compound & symmetry & theory & energy of mixing ΔE$_{mix}$ (reference states: WSe$_{2}$ and WS$_{2}$, both in space group P63/mmc) [meV per atom] \\
\hline
monoclinic ordered WSe$_{0.25}$S$_{1.75}$ & Cm, No. 8 & PET-OMat-S+D3(BJ) (machine-learned potential) & 0.544 \\